DFT results

formula	functional	remark	hopping barrier on the upper terrace [eV]	hopping barrier along the step's foot [eV]	barrier for descending the step by a hop, from its upper edge [eV]	Ehrlich-Schwoebel barrier by a hop (descent saddle less terrace saddle) [eV]	barrier for descending the step by exchange, from its upper edge [eV]	Ehrlich-Schwoebel barrier by exchange (descent saddle less terrace saddle) [eV]
isolated Rh adatom at a close-packed step edge of Ta(110)	RPBE	the same calculation in r2SCAN+rVV10 missed its lab check on barriers	0.592	0.519	1.418	0.860	1.014	0.456